HSE06 on r2SCAN+rVV10 geometries run on Pca2₁ Hf0.5Zr0.5O2 with In on 6.25% and Ta on 6.25% of the cation sites, stress-free, one quasi-random Hf14Zr14In2Ta2O64 cell, uniform polarization reversal through the tetragonal structure finished: theoretical band gap (at the transition state) = 5.5 eV
HSE06 on r2SCAN+rVV10 geometries run on antipolar orthorhombic Pbca Hf0.5Zr0.5O2 with a titanium cation fraction of 6.25%, clamped to the polar phase's (111) plane at +1% biaxial strain, in its own lowest orientation, one quasi-random Hf15Zr15Ti2O64 cell (remark: not checked against measurements) finished: theoretical band gap (counting any defect levels) = 4.6 eV
DFT (PBEsol) run on wz-GaN with Si and compensating vacancies on 6.25% and 2.08% of the cation lattice sites, respectively, stress-free, one quasi-random Ga44Si3N48 cell (remark: the same calculation in HSE06 missed its lab check) finished: theoretical band gap (counting any defect levels) = 0.9 eV
HSE06 on r2SCAN+rVV10 geometries run on polar orthorhombic (Pca21) Hf0.5Zr0.5O2 with Ge on 6.25% of the cation sites, clamped to the polar phase's (001) plane at 0% biaxial strain, in its own lowest orientation, one quasi-random Hf15Zr15Ge2O64 cell (remark: not checked against measurements) finished: theoretical band gap (counting any defect levels) = 5.5 eV